Computed values

Task: estimate the r2SCAN+rVV10 result for CdBe₂Se₃ (Cmc2₁).
Answer: density 5.04 g/cm³, energy above competing phases 19 meV/atom and cohesive energy 3.71 eV/atom

Task: estimate the r2SCAN result for the (1 0 7) surface of SrCa₂Zn₄ (Immm).
Answer: work function 2.92 eV

Task: estimate the r2SCAN result for the (1 1 3) surface of Pt₅ZnP (P4/mmm).
Answer: work function 5.30 eV

Task: estimate the r2SCAN+rVV10 result for chalcopyrite BeSnAs₂.
Answer: lattice thermal conductivity in its best direction at 300 K by the Boltzmann equation in r2SCAN 26.31 W/(m K) and rise in the lattice thermal conductivity in r2SCAN with dispersion forces at 300 K with one isotope of each element 6.82 %

Q: What does r2SCAN give for Cu₂ZnSnTe₂Se₂ (C2)?
A: The formation energy is -0.36 eV per atom.

Task: estimate the r2SCAN result for the (1 0 0) surface of CuInSiTe₄ (I4̄).
Answer: surface energy 0.35 J/m²

Q: What does r2SCAN give for Ga2Al4O9 (P-3c1)?
A: The formation energy is -2.89 eV per atom.

Task: estimate the r2SCAN result for SrHfTeO₆ (P312).
Answer: static dielectric constant 10.4